{"compound": "CaCu2Be2Si", "space_group": "Cmmm, orthorhombic", "method": "PBEsol", "theoretical density [g/cm³]": 4.49, "E_hull (compound itself excluded from the hull) [meV/atom]": 78, "density of states at the Fermi level [per eV per atom]": 0.32}
{"compound": "BaHfTe3", "space_group": "Pnma", "method": "the study of doping limits (r²SCAN+rVV10, against HSE06's band edges)", "p-type dopability limit above the valence band edge [eV]": -0.86, "n-type pinning energy below the CBM [eV]": -0.78}
{"compound": "Al2Te3", "space_group": "Cc", "method": "r²SCAN+rVV10", "modulus of rigidity (G) [GPa]": 19, "Young's modulus E [GPa]": 48}
{"compound": "Ba4Ge2O", "space_group": "P2_1/m, monoclinic", "method": "r²SCAN+rVV10", "formation enthalpy [eV atom⁻¹]": -1.21}
{"compound": "inverse spinel magnesium ferrite", "space_group": "P4_122, tetragonal", "system": "(0 0 1)-oriented surface", "method": "the study of adsorption in HSE06+D4 (starting from r²SCAN's structures)", "hydrogen adsorption energy E_ads at the HSE06-D4 level [eV]": -2.51}
{"compound": "W7S22", "space_group": "P1, triclinic", "method": "r²SCAN+rVV10", "theoretical density [g/cm³]": 5.22, "E_hull (compound itself excluded from the hull) [meV/atom]": 22, "cohesive energy (E_coh) [eV atom⁻¹]": 5.00}
{"compound": "CaCdIn(OH)S3", "space_group": "R-3m, rhombohedral", "method": "HSEsol", "calculated smallest valence-to-conduction band separation at the same k-point [eV]": 2.38, "bandgap calculated with spin–orbit coupling (SOC) [eV]": 2.18, "theoretical density [g/cm³]": 4.35, "E_hull (compound itself excluded from the hull) [meV/atom]": 77}
{"compound": "CrB-type tantalum monoboride", "system": "(0 1 0)-oriented surface", "method": "r2SCAN", "remark": "on (010), with the saddle 0.94 eV below the gas", "kinetic barrier to dissociative adsorption of NH3 gas with the r2SCAN meta-GGA [eV]": 0.00}
{"compound": "CuAuAl", "space_group": "I4mm, tetragonal", "method": "LDA", "V/N [A^3/atom]": 13.8}
{"compound": "CrMn7Si2B3", "space_group": "Pmmn, orthorhombic", "method": "r2SCAN", "net spin moment [μB/atom]": 0.84}
{"compound": "CoSc5Se5", "space_group": "C2/m, monoclinic", "system": "(0 1 0)-oriented surface", "method": "r2SCAN", "remark": "on (010), next to Co and Sc", "energy of dissociatively adsorbed NH3 with adjacent fragments, using the r²SCAN functional [eV]": -2.54}
{"compound": "monoclinic zinc metasilicate pyroxene", "method": "r2SCAN", "calculated bandgap [eV]": 4.21}